DFT results

the gas-phase ion-pair formation e⁻ + Zn(NiPr2) → Zn⁺ + NiPr2⁻ + e⁻; PBE0-D3(BJ)//ωB97X-D3(BJ) (remark: not checked against measurements); thermodynamic threshold energy at 0 K 9.13 eV
reaction Ti(NH<sub>2</sub>)<sub>4</sub>(g) + e⁻ → Ti(NH<sub>2</sub>)<sub>3</sub>⁺(g) + NH<sub>2</sub>(g) + 2e⁻; PBE0-D3(BJ)//ωB97X-D3(BJ) (remark: not checked against measurements); thermodynamic threshold energy at 0 K 9.89 eV
gas-phase ion-pair formation e⁻ + NMe2Pr → (CH3)2NCHCH2CH3⁺ + H⁻ + e⁻, parent molecule: N,N-dimethylpropylamine; PBE0-D3(BJ)//ωB97X-D3(BJ) (remark: not checked against measurements); thermodynamic threshold energy at 0 K 8.23 eV
the gas-phase dissociative ionization e⁻ + Cu(thd) → Cu + thd⁺ (rearranged) + 2 e⁻, thd: 2,2,6,6-tetramethyl-3,5-heptanedionato; r2SCAN-D4//ωB97X-D3(BJ) (remark: not checked against measurements); thermodynamic threshold energy at 0 K 9.58 eV
gas-phase dissociative electron attachment e⁻ + SiH(OEt) → SiH + OEt⁻; B2GP-PLYP-D3(BJ)//ωB97X-D3(BJ) (remark: not checked against measurements); thermodynamic threshold energy at 0 K 3.03 eV
gas-phase dissociative electron attachment e⁻ + P(tBu) → P⁻ + tBu; CCSD(T)//ωB97X-D3(BJ) (remark: not checked against measurements); thermodynamic threshold energy at 0 K 1.69 eV
process PFBr(g) + e⁻ → PBr(g) + F⁺(g) + 2e⁻; r2SCAN-D4//ωB97X-D3(BJ) (remark: not checked against measurements); thermodynamic threshold energy at 0 K 22.31 eV
the gas-phase dissociative ionization e⁻ + ZrCl4(NCMe) → ZrCl3(NCMe) + Cl⁺ + 2 e⁻, NCMe: acetonitrile; PBE0-D3(BJ)//ωB97X-D3(BJ) (remark: not checked against measurements); thermodynamic threshold energy at 0 K 17.55 eV
gas-phase DI process InH<sub>3</sub>(AsH<sub>3</sub>) + e⁻ → AsH<sub>3</sub> + [InH<sub>3</sub>]⁺ (loosely bound adduct of its fragments) + 2 e⁻; r2SCAN-D4//ωB97X-D3(BJ) (remark: not checked against measurements); thermodynamic threshold energy at 0 K 9.83 eV
the gas-phase dissociative ionization e⁻ + FeO(OH)2 → FeO(OH)⁺ + OH + 2 e⁻; CCSD(T)//ωB97X-D3(BJ) (remark: not checked against measurements; some of this molecule's thresholds have a large triples correction; spin-contaminated); thermodynamic threshold energy at 0 K 12.63 eV
SH⁻ + SeH fragmentation channel in DEA to gaseous SeH(SH); CCSD(T)//ωB97X-D3(BJ) (remark: not checked against measurements); thermodynamic threshold energy at 0 K 0.05 eV
the gas-phase dissociative ionization e⁻ + MoOCl4 → MoOCl3 + Cl⁺ + 2 e⁻; CCSD(T)//ωB97X-D3(BJ) (remark: not checked against measurements; some of this molecule's thresholds have a large triples correction); thermodynamic threshold energy at 0 K 14.93 eV
dissociative electron capture by gaseous SnF<sub>2</sub>I to give SnFI + F⁻; ωB97M-V//ωB97X-D3(BJ) (remark: not checked against measurements); thermodynamic threshold energy at 0 K -0.36 eV
the gas-phase dissociative electron attachment e⁻ + RuCp(allyl)(CO) → RuCp(CO)⁻ + allyl; B2GP-PLYP-D3(BJ)//ωB97X-D3(BJ) (remark: not checked against measurements); thermodynamic threshold energy at 0 K 2.57 eV
gas-phase dissociative electron attachment e⁻ + SnEt2Cl → SnEt2⁻ + Cl; r2SCAN-D4//ωB97X-D3(BJ) (remark: not checked against measurements); thermodynamic threshold energy at 0 K 2.30 eV
dissociative electron capture by gaseous SiClBr<sub>2</sub> to give SiClBr + Br⁻; B2GP-PLYP-D3(BJ)//ωB97X-D3(BJ) (remark: not checked against measurements); thermodynamic threshold energy at 0 K -1.05 eV
the gas-phase dissociative ionization e⁻ + RhCp(CO)(N2) → RhCp(CO)⁺ + N2 + 2 e⁻; ωB97M-V//ωB97X-D3(BJ) (remark: not checked against measurements); thermodynamic threshold energy at 0 K 7.68 eV
gas-phase ion-pair formation e⁻ + TiCl4(SMe2) → TiCl4⁻ + Me2S⁺ + e⁻; r2SCAN-D4//ωB97X-D3(BJ) (remark: not checked against measurements); thermodynamic threshold energy at 0 K 6.45 eV
the gas-phase ion-pair formation e⁻ + Si(CH2Ph)(OMe)3 → Si(CH2Ph)(OMe)2⁺ + OCH3⁻ + e⁻; r2SCAN-D4//ωB97X-D3(BJ) (remark: not checked against measurements); thermodynamic threshold energy at 0 K 9.43 eV
the gas-phase dissociative electron attachment e⁻ + ZnMe2(py) → ZnMe(py) + CH3⁻, py: pyridine; r2SCAN-D4//ωB97X-D3(BJ) (remark: not checked against measurements); thermodynamic threshold energy at 0 K 2.83 eV
the gas-phase dissociative ionization e⁻ + SiH2FCl → SiHFCl⁺ + H + 2 e⁻; B2GP-PLYP-D3(BJ)//ωB97X-D3(BJ) (remark: not checked against measurements); thermodynamic threshold energy at 0 K 11.91 eV
the gas-phase ion-pair formation e⁻ + SnCl2(NMe3) → SnCl2⁻ + NMe3⁺ + e⁻; B2GP-PLYP-D3(BJ)//ωB97X-D3(BJ) (remark: not checked against measurements); thermodynamic threshold energy at 0 K 7.38 eV
gas-phase dissociative ionization e⁻ + α-terpinene → C10H15 (SMILES C[C](C)C1=CC=C(C)CC1) + H⁺ + 2 e⁻, parent molecule: 1-isopropyl-4-methyl-1,3-cyclohexadiene; ωB97M-V//ωB97X-D3(BJ); thermodynamic threshold energy at 0 K 16.74 eV
the gas-phase dissociative ionization e⁻ + GeCl2(OEt) → GeCl2 + OEt⁺ (rearranged) + 2 e⁻; B2GP-PLYP-D3(BJ)//ωB97X-D3(BJ) (remark: not checked against measurements); thermodynamic threshold energy at 0 K 8.05 eV
gas-phase dissociative electron attachment e⁻ + Mo(allyl) → Mo⁻ + allyl; ωB97M-V//ωB97X-D3(BJ) (remark: not checked against measurements); thermodynamic threshold energy at 0 K 1.15 eV
the gas-phase dissociative ionization e⁻ + MoO2ClI → MoO2I⁺ + Cl + 2 e⁻; B2GP-PLYP-D3(BJ)//ωB97X-D3(BJ) (remark: not checked against measurements); thermodynamic threshold energy at 0 K 13.05 eV
dissociative electron attachment to gas-phase Bi(NH<sub>2</sub>)<sub>2</sub> producing Bi(NH<sub>2</sub>)⁻ and NH<sub>2</sub>; r2SCAN-D4//ωB97X-D3(BJ) (remark: not checked against measurements); thermodynamic threshold energy at 0 K 0.93 eV
gas-phase ion-pair formation e⁻ + Si(nPr)Cl → Si(nPr)⁺ + Cl⁻ + e⁻; PBE0-D3(BJ)//ωB97X-D3(BJ) (remark: not checked against measurements); thermodynamic threshold energy at 0 K 7.61 eV
dissociative electron capture by gaseous LaOBr to give LaBr + O⁻; PBE0-D3(BJ)//ωB97X-D3(BJ) (remark: not checked against measurements; a ground state's spin is unsure); thermodynamic threshold energy at 0 K 6.15 eV
gas-phase dissociative ionization e⁻ + Rh(C5Me5)(CO) → Rh(CO)⁺ + C5Me5 + 2 e⁻; PBE0-D3(BJ)//ωB97X-D3(BJ) (remark: not checked against measurements; a ground state's spin is unsure); thermodynamic threshold energy at 0 K 10.63 eV
gas-phase dissociative ionization e⁻ + HfPh(OMe)3 → Hf(OMe)3 + Ph⁺ + 2 e⁻; ωB97M-V//ωB97X-D3(BJ) (remark: not checked against measurements); thermodynamic threshold energy at 0 K 11.98 eV
the gas-phase dissociative ionization e⁻ + BS → B + S⁺ + 2 e⁻; PBE0-D3(BJ)//ωB97X-D3(BJ) (remark: not checked against measurements); thermodynamic threshold energy at 0 K 16.31 eV